Within DFT (r2SCAN), Y–Si vacancy pair in YSi (yttrium monosilicide) (Cmcm, no. 63) (remark: this method missed its lab check on diffusion in compounds; uses lower magnetic states in which it wasn't relaxed) is found to have an effective defect formation energy in the stoichiometric compound at 300 °C of 3.45 eV. Within ωB97M-V//ωB97X-D3(BJ), gaseous HfH3 (name: hafnium trihydride) (remark: a ground state's spin is unsure) is found to have a proportion of Hf 5d character in the extra electron's orbital in the optimised anion structure of 68 %, a proportion of Hf 6s character in the extra electron's orbital in the optimised anion structure of 24 %, a fraction of the relaxed anion's excess-electron orbital outside the occupied free-atom shells of 6 % and a root-mean-square (RMS) radius of the orbital occupied by the extra electron in the geometry-optimized anion of 2.2 Å. Within rev-vdW-DF2, cyclo[C(CH(CH2)(CH3))CHCHC(CH3)CHCH]* on Ru(10-15) is found to have a minimum adsorbate–surface C–Ru distance of 2.10 Å and a r_max(C–C), adsorbate-internal bonds of 1.54 Å. Bis(ethylbenzene)molybdenum adsorbed on amorphous SiO2 surface with an OH density of 4.1 nm⁻² (A = 1.45 nm² per cell) was studied in r2SCAN+rVV10 (remark: one patch of a glass that a learned potential made; the slab has a lower form), where its shortest distance from the molecule's Mo to the surface's H equals 2.83 Å and its sum of the Bader net atomic charges over the adsorbed molecule equals 0.12 e. the gas-phase reaction Pt(CO)3(NH3) → Pt(CO)2(NH3) + CO was studied in a collision-limit estimate on ωB97M-V//PBE0-D3(BJ) (remark: not checked against measurements), where its log10 of an upper bound on the high-pressure rate constant in s⁻¹ at 200 °C equals 11.9 and its log10 of an upper bound on the high-pressure rate constant in s⁻¹ at 300 °C equals 13.0. Within DFT (PBEsol), antipolar orthorhombic (Pbca) Hf0.5Zr0.5O2 with Sm on 6.25% of the cation sites and compensating vacancies on 1.56% of the O sites (stress-free, one quasi-random Hf15Zr15Sm2O63 cell) (remark: not checked against measurements) is found to have a shortest cell edge in the pseudocubic setting of 5.029 Å, a second-longest pseudocubic lattice parameter of 5.093 Å and a longest pseudocubic lattice constant of 5.253 Å. Within DFT (LDA), ZrO2:Sn (Pca2₁, Sn on 18.8% of cation sites) (fully relaxed, single Zr26Sn6O64 SQS) (remark: not checked against measurements) is found to have a mean high-frequency relative permittivity of 5.42. the reaction Ir(Me-amd)* → Ir(CH3NC(CH2)NCH3)* + H* on Si-terminated IrSi(011) (axes b < a < c) (Me-amd: N,N'-dimethylacetamidinate) was studied in harmonic transition-state theory on r2SCAN+rVV10//rev-vdW-DF2 (remark: the same calculation in rev-vdW-DF2 missed its lab check on barriers), where its decadic logarithm of the forward rate coefficient in s⁻¹ at 200 °C equals -0.1, its decadic logarithm of the forward rate coefficient in s⁻¹ at 300 °C equals 2.1, its decadic logarithm of the forward rate coefficient in s⁻¹ at 400 °C equals 3.6 and its log10 of the reverse reaction rate per site in s⁻¹ at unit coverages and 300 °C equals 2.9. the reaction Ta(NH)Cl* → TaNCl* + H* on N-terminated ε-TaN(10-11) was studied in rev-vdW-DF2 (remark: this method missed its lab check), where its activation energy from the adsorbed reactant equals 0.76 eV. the reaction Ru(tmm)(CO)3* → Ru(CH2C(CH)CH2)(CO)3* + H* on Al-terminated RuAl(100) (tmm: trimethylenemethane) was studied in rev-vdW-DF2 (remark: this method missed its lab check), where its activation energy from the adsorbed reactant equals 1.29 eV and its TS energy vs. gas-phase reactant equals -0.24 eV. an isolated pair of neutral H and Hf atoms (lowest electronic state found, relative to the separate atoms) was studied in scalar-relativistic Hartree-Fock (remark: not checked against measurements; lacks spin-orbit coupling, which matters here), where its V(r = 0.45 Å) equals 172.1 eV, its V(r = 0.5 Å) equals 127.3 eV, its V(r = 0.6 Å) equals 72.65 eV, its V(r = 0.7 Å) equals 43.16 eV, its V(r = 0.8 Å) equals 26.52 eV and its V(r = 0.9 Å) equals 16.57 eV. Within PBEsol on rescaled r2SCAN geometries, an excess nitrogen atom in a-MoN (zero-point energy omitted, average of the model structures) (remark: not checked against measurements; the glass itself settled at a saddle, which makes this unsure; one hop may have a higher saddle; the chain of hops may not join up in DFT; leaves out a cell with no converged saddle; exchange with the host's own atoms wasn't searched, and may be easier; for H in metallic glasses such barriers are mostly above the measured ones; a learned potential made the glass) is found to have an Ea,perm (per atom, vs. N2 gas) of 1.69 eV. tetragonal (P42/nmc) ZrO2 with Gd on 6.25% of the cation sites, Ge on 3.12% of the cation sites and compensating vacancies on 1.56% of the O sites (stress-free, one quasi-random Zr29Gd2GeO63 cell) was studied in hybrid DFT (HSE06) (remark: not checked against measurements), where its mean high-frequency relative permittivity equals 4.65. Within rev-vdW-DF2, Mo(CH2CHCH2)Cp adsorbed on Mo(111) is found to have a net charge of the adsorbed species by Bader analysis of -0.95 e, a work function change upon adsorption at one adsorbate per 1.2 nm² of -0.58 eV and a largest harmonic frequency of the adsorbed species of 3140 cm⁻¹. Within r2SCAN+rVV10, an (010)-oriented 180° domain boundary in polar orthorhombic ZrO2, space group Pca2_1 (with the tetragonal pattern reversed and the polar layers shifted by half a cell, strained across the polar axis by +1.5% along a and 0% along b) (remark: not checked against measurements) is found to have a domain-wall energy of 266.4 mJ/m², a barrier for rigid one-step wall motion, O staying in its cation tetrahedron of 530.9 mJ/m², a change in polarization across the wall, with oxygen staying in its cation tetrahedron of 101.4 μC/cm² and a domain-wall expansion (wall-normal) of 5 pm. Within DFT (r2SCAN), the Nb(110)/Rh(111) bcc/fcc interface (lower crystal first, 9:11 ratio of surface cells, max. strain 0.3%, 5° between close-packed directions of adjacent crystals) (remark: an idealized interface) is found to have an interlayer spacing at the Nb (bottom)/Rh (top) interface of 2.23 Å and a minimum interatomic distance d_min between the lower Nb slab and the upper Rh slab of 2.63 Å.